When orthorhombic Hf2WO12P2 (Pbcn) is calculated with r2SCAN, the average QTAIM atomic volume of Hf is 10.0 Å3, the average QTAIM atomic volume of W is 12.1 Å3, the average QTAIM atomic volume of P is 2.7 Å3 and the average QTAIM atomic volume of O is 17.7 Å3.
We ran r2SCAN on cubic FeY3Ca (Pm-3m) and found that its average QTAIM atomic volume of Ca is 20.7 Å3, its average QTAIM atomic volume of Y is 29.1 Å3 and its average QTAIM atomic volume of Fe is 49.7 Å3.
We ran r2SCAN on monoclinic TiPb4O6 (Cc) and found that its average QTAIM atomic volume of Pb is 25.5 Å3, its average QTAIM atomic volume of Ti is 8.5 Å3 and its average QTAIM atomic volume of O is 16.5 Å3.
When NbNi6Zn (P4/mmm) is calculated with r2SCAN, the average QTAIM atomic volume of Nb is 12.0 Å3, the average QTAIM atomic volume of Ni is 11.5 Å3 and the average QTAIM atomic volume of Zn is 10.6 Å3.
We ran r²SCAN+rVV10 on monoclinic PaRbOCl4 (C2/m) and found that its average QTAIM atomic volume of Rb is 27.1 Å3, its average QTAIM atomic volume of Pa is 17.2 Å3, its average QTAIM atomic volume of O is 16.6 Å3 and its average QTAIM atomic volume of Cl is 31.8 Å3.
When tetragonal Am2ZnBaS5 (I4/mcm) is calculated with r2SCAN, the average QTAIM atomic volume of Ba is 25.7 Å3, the average QTAIM atomic volume of Zn is 12.3 Å3, the average QTAIM atomic volume of Am is 19.5 Å3 and the average QTAIM atomic volume of S is 26.0 Å3.
We ran r2SCAN on orthorhombic Al3Cu2IrZrHf2 (Amm2) and found that its average QTAIM atomic volume of Hf is 14.8 Å3, its average QTAIM atomic volume of Zr is 14.6 Å3, its average QTAIM atomic volume of Ir is 33.1 Å3, its average QTAIM atomic volume of Cu is 22.8 Å3 and its average QTAIM atomic volume of Al is 8.8 Å3.
When monoclinic IrCoZr3 (C2/m) is calculated with r2SCAN, the average QTAIM atomic volume of Zr is 16.0 Å3, the average QTAIM atomic volume of Co is 20.4 Å3 and the average QTAIM atomic volume of Ir is 25.7 Å3.